Simulation summary

Task: estimate the r²SCAN+rVV10 result for tellurium replacing iodine (3-fold site) in I4In2Sr in C2/m (1-in-20 replacement).
Answer: total spin moment ms of the cell 1 Bohr magnetons and largest single-site spin moment (m_max) 0.224 Bohr magnetons

Task: estimate the DFT-r2SCAN result for neutral iron on the copper site in As4Cu2Fe2Sr3 in P-3m1 (33-atom host supercell).
Answer: total spin moment ms of the cell 24.44 Bohr magnetons and largest single-site spin moment (m_max) 3.266 Bohr magnetons